hafnium thallium carbide Hf2TlC (P63/mmc), start: r²SCAN | G0W0@r2SCAN | G0W0 quasiparticle lifetime of electrons 2 eV above the Fermi level 10.1 fs | G0W0 electron inelastic scattering length at 2 eV 6.5 nm | G0W0 hole lifetime at 2 eV 7.4 fs | hole λ_inel (2 eV, G₀W₀) 2.7 nm | G0W0 electron inelastic scattering length at 5 eV 0.9 nm
barium yttrium rhenium nitride BaY2ReN5 (I4/mcm) | HSEsol | E_f -1.08 eV/atom
yttrium gallium selenide YGaSe3 (R3m) | r2SCAN+rVV10 | bulk elastic modulus 37 GPa
InPbBi (P63mc), (10-11) surface | r2SCAN+rVV10 (remark: perhaps lowered by a distortion) | γ_surf 0.58 J m⁻²
NaIrSe2 (P-3m1), temperature: 300 | PET-OMat, anharmonic (SCPH), on a structure that the potential relaxed and DFT didn't | σ^A (300 K, SCPH, MLIP, no zero-point motion) 0.18
Mg5Cu12Al12 intermetallic (I-43m) | DFT (r2SCAN) | E_f -0.16 eV/atom
PaSn4 (I4/m) | DFT (PBEsol) | bulk elastic modulus 79 GPa
InSbSi2Te6 (R3), temperature: 600, bands: hse06, carriers: electrons, doping: 19 | phonons at Γ and the response to a field (r2SCAN+rVV10) | AMSET input static dielectric constant ε0 24.0 | effective energy of the polar optical phonons 16 meV
CaGeO3 wollastonite (P-1) | DFT (r2SCAN) | bulk elastic modulus 88 GPa [measured: bulk modulus 82 GPa (wollastonite)]
BiScO3 (R3c) | r2SCAN+rVV10, without spin-orbit coupling, over all directions | electron band mass 0.69 mₑ
rock-salt ThC (Fm-3m) | DFT (r2SCAN) | magnetic moment 0.00 μB per atom
Na2GeSi3P6 (C2), temperature: 300, mass of: Ge, mass: 28.1 | Boltzmann equation in r2SCAN, with Ge's mass set to 28.1 | Tr(κph)/3 at T = 300 K from the phonon Boltzmann equation at the r2SCAN level, with one atomic species assigned a different mass 1.18 W/mK | maximum directional κL at 300 K from the r2SCAN phonon Boltzmann transport equation with one element's mass modified 1.61 W/mK | smallest principal component of the lattice thermal conductivity tensor at 300 K from the Boltzmann transport equation with r²SCAN and a modified mass for one element 0.45 W/mK | κ_lat anisotropy ratio (max/min) at 300 K from the r2SCAN phonon BTE with mass substitution on a single element 3.60 | isotopically pure average lattice thermal conductivity at 300 K (r2SCAN, BTE, one element's mass changed) 1.19 W/mK | average frequency-normalised phonon broadening at 300 K from Boltzmann transport in r2SCAN with a modified mass for one element 3.88 %
BaRe2O8 (Fddd) | DFT (r2SCAN) | theoretical energy band gap 4.47 eV
barium tin sulfide BaSn5S6 (P21), temperature: 600, bands: hse06, carriers: holes, doping: 19 | AMSET without the carriers' screening of phonons (r2SCAN's bands fitted to HSE06's, with spin-orbit coupling) | AMSET-predicted Seebeck coefficient α at nh = 10¹⁹ cm⁻³ and T = 600 K 459 μV K⁻¹ | maximum p-type power factor at 600 K from AMSET 4.0 μW/(cm K²) | (S²σ)_max for hole doping along the highest-PF axis (AMSET, T = 600 K) 6.6 μW/(cm K²) | AMSET p-type PF_best/PF_worst at 600 K and the optimal doping for the best axis 2.9 | figure of merit zT at 600 K and optimal hole doping, using an assumed value of κl 0.22
lutetium oxide Lu2O3 (Pbcn) | G0W0 with the Bethe-Salpeter equation (from r2SCAN) (remark: estimated for the indirect exciton, with the direct one at 6.13 eV) | theoretical G0W0+BSE optical gap 5.99 eV [measured: Lu2O3 (Ia-3): band gap 5.5 eV]
GeAs2Te4 (C2/m) | r2SCAN+rVV10 | E_f -0.01 eV/atom
Sb12SiO20 (I23) | r2SCANh | high-frequency relative permittivity 5.32 | lowest optical phonon frequency ω_opt(Γ) -62 cm⁻¹ | highest zone-centre vibrational frequency including the LO shift 865 cm⁻¹
LaAg4Cd7 intermetallic (I-4) | DFT (r2SCAN) | shear modulus of elasticity 15 GPa | Young's modulus of elasticity 43 GPa
TaNb6Al intermetallic (Pmm2) | isotropic Eliashberg theory in r2SCAN | superconducting critical temperature Tc from the isotropic Eliashberg equations 4.1 K
iron beryllium boride FeBe4B (R3m) | DFT (LDA) (remark: the magnetic order is undecided) | magnetic moment 0.06 μB per atom
Hg2As3P (Cm) | Boltzmann equation in r2SCAN+rVV10 | Wigner coherence term as a fraction of the total lattice thermal conductivity at 300 K (r2SCAN, Boltzmann transport) 1.00 % | r2SCAN BTE mode-averaged phonon linewidth normalized by frequency at 300 K 1.20 %
LaAsO4 (P6222) | r2SCAN0, of the electrons alone, at long wavelengths | birefringence δ 0.082 | n 1.650
Ca2Te7O16(110) (C2) | DFT (r2SCAN) | γ_surf 0.35 J m⁻²
NiSiO3 (R-3), temperature: 300, grain: 20 | Boltzmann equation in PET-OMat, on a structure that the potential relaxed and DFT didn't | orientationally averaged κph at T = 300 K from the BTE with MLIP force constants 19.00 W/mK | BTE-calculated κ_latt in the direction of easiest heat flow at 300 K (ML interatomic potential) 19.59 W/mK | smallest principal value of the MLIP-based BTE lattice thermal conductivity tensor at 300 K 17.83 W/mK | ratio of κL along the most conductive direction to that along the least conductive at 300 K (Boltzmann transport, ML interatomic potential) 1.10 | isotopically pure mean κL at 300 K (MLIP, BTE) 19.42 W/mK | mean relative phonon linewidth at 300 K (BTE, machine-learning potential) 1.06 %